Computed values

formula; case; functional; remark; penetration barrier through the adlayer, relative to the gas-phase molecule [eV]
TiCl4 adsorbed on the H-precovered Si-terminated C54-TiSi2(111) surface (17.6 H/nm²); 1.36 nm² cell; RPBE//rev-vdW-DF2; "the layer has a lower arrangement that the search missed; the search may have missed a lower arrangement of the layer; may include a further rebuilding of the surface; a rough estimate, and no saddle; the path's top lies elsewhere"; 1.42
SiH4 on Si-terminated TaSi2(10-12) with 7.9 Br atoms per nm² preadsorbed; 1.53 nm² cell; optB88-vdW//rev-vdW-DF2; "the layer has a lower arrangement that the search missed; may include a further rebuilding of the surface; a rough estimate, and no saddle; the path's top lies elsewhere"; 1.39
H2 adsorbed on Al/Rh-terminated RhAl(110) precovered with 9.9 F per nm²; 1.01 nm² cell; r²SCAN+rVV10//rev-vdW-DF2; "the layer has a lower arrangement that the search missed; the search may have missed a lower arrangement of the layer; may include a further rebuilding of the surface; a rough estimate, and no saddle"; -0.12
N2O on ruthenium(0001) with a Me-amd precoverage of 3.1 per nm²; 1.59 nm² cell, Me-amd: N,N'-dimethylacetamidinate; rev-vdW-DF2; a rough estimate, and no saddle; 0.39
Ir(CH2CHCH2)3 adsorbed on Ir(211) with a precoverage of 7.7 NH nm⁻²; 1.82 nm² cell; rev-vdW-DF2; a rough estimate, and no saddle; 0.25
Si3H8 on Si-terminated Mo3Si(110) with 5.9 I atoms per nm² preadsorbed; 1.35 nm² cell; RPBE//rev-vdW-DF2; a rough estimate, and no saddle; 2.30
MoBr4 adsorbed on Mo(110) with a precoverage of 10.7 CO nm⁻²; 1.12 nm² cell; rev-vdW-DF2; "a rough estimate, and no saddle; the path's top lies elsewhere"; 0.69
MoO2Br2 adsorbed on Si-terminated tetragonal MoSi2(112) precovered with 6.5 CH3 per nm²; 1.24 nm² cell; RPBE//rev-vdW-DF2; "the layer has a lower arrangement that the search missed; may include a further rebuilding of the surface; a rough estimate, and no saddle; the path's top lies elsewhere"; 1.98